DFT results

Compound, Symmetry, Functional, Remark, DOS near E_F (about ±0.2 eV) [states/eV per atom]
Pb2Hf2P3Cl3, "P-6m2, hexagonal", r2SCAN+SOC, doubtful, 0.515